compound & functional & remark & ΔE for moving the solute from its most stable bulk Ti site to the segregation site (negative = downhill) [eV] \\
\hline
H diffusion along the (11-21)[1-100] symmetric tilt grain boundary in hcp Ti & RPBE & the same calculation in r2SCAN missed its lab check & 0.50 \\